Crystal; Symmetry; Case; Method; Result
α-GeSe; -; substitutional N impurity at the Se site; hybrid DFT (HSE06); "nearest-neighbour N–Ge distance, charge state +1 1.77 Å; off-centre displacement of the N atom at charge +1 0.52 Å; nearest-neighbour N–Ge distance, charge state 0 1.86 Å; off-centre displacement of the N atom at charge 0 0.53 Å; nearest-neighbour N–Ge distance, charge state -1 1.90 Å; off-centre displacement of the N atom at charge -1 0.52 Å"
cristobalite-like GeSe2; I-42d; substitutional N impurity at the Se site; DD-RSH-CAM; "nearest-neighbour N–Ge distance, charge state -1 1.76 Å; off-centre displacement of the N atom at charge -1 0.50 Å"
α-GeTe; R3m; interstitial N; hybrid DFT (HSE06); "nearest-neighbour N–Ge distance, charge state -1 1.90 Å; nearest-neighbour N–Ge distance, charge state -3 1.94 Å"
diamond-cubic Ge; -; N in an interstitial position; DD-RSH-CAM; nearest-neighbour N–Ge distance, charge state -1 1.76 Å